DFT results

With PET-OMat-S (machine-learned potential), we obtain for Hg2SSe in P3m1 (-1.2% biaxial strain in the (0001) plane) an atomic volume of 28 Å^3/atom.